Calculated properties

[r2SCAN with spin–orbit coupling] NaTlCa2Cl8 [P2/m]: spin-orbit-induced spin splitting in the valence band = 0.00 meV, linear-in-k valence-band spin-splitting parameter = 0.00 eV Å, conduction band spin-splitting energy = 0.00 meV, conduction-band spin-splitting constant α = 0.00 eV Å
[r2SCAN+U] MgMnO6Ta [P42nm]: calculated band gap of the insulating spin channel = 2.91 eV
[DFT (r2SCAN)] ScRhAl2 [Cmcm]: σ_abs/V for a small spherical nanoparticle in water at λ = 400–700 nm = 19 μm²/μm³, σ_abs/V for a small spherical nanoparticle in water at λ = 700–1350 nm = 5.6 μm²/μm³
[hybrid DFT (HSE06)] C17H13NOS2 [P-1]: calculated bandgap = 2.50 eV
[DFT (r2SCAN)] O8RuS2Tl [C2/m]: principal component of the electric field gradient at the sulfur site = -2.54 ×10²¹ V/m², quadrupole asymmetry parameter for sulfur = 0.08, absolute value of the nuclear quadrupole coupling constant of sulfur = 4.25 MHz, frequency of the uppermost S NQR line = 2.13 MHz
[DFT (r2SCAN)] MnO6PdRh [P-31c]: average Bader volume per Mn atom = 7.1 Å³, average Bader volume per Pd atom = 10.4 Å³, average Bader volume per Rh atom = 10.3 Å³, average Bader volume per O atom = 10.1 Å³
[r2SCAN+rVV10] Fr2IrCl6 [Fm-3m]: calculated bandgap = 0.11 eV
[hybrid DFT (HSE06)] Cu2F9MgTl3 [P4/mmm]: calculated direct band gap = 2.12 eV
[DFT (r2SCAN)] L12 CrPd3: mean Bader charge on chromium atoms = 1.02 e, mean Bader charge on palladium atoms = -0.34 e
[hybrid DFT (HSE06)] CmCd3P3 [P63/mmc]: calculated bandgap = 1.15 eV
[DFT (r2SCAN)] ordered NiIn0.5Ga0.5 [P63/mmc]: average imaginary part of the interband relative permittivity (800–2500 nm) = 16
[DFT (r2SCAN)] AgAu5 [P-62m]: real relative permittivity (n² − k²) at 633 nm = -11, imaginary part of the dielectric function at 633 nm = 3.1
[DFT (r2SCAN)] Au6GaMg [P4/mmm]: reflectance at 450 nm = 53 %, reflectance at 550 nm = 57 %, reflectance at 633 nm = 65 %, reflectance at 650 nm = 68 %
[DFT (r2SCAN)] FePd12Sn3 [P4/mmm]: V/N = 15.6 Å³ per atom
[hybrid DFT (HSE06)] BLiSi2 [P42/nmc]: calculated bandgap = 1.60 eV
[hybrid DFT (HSE06)] GeSbTe3 [P21/m]: calculated bandgap = 0.00 eV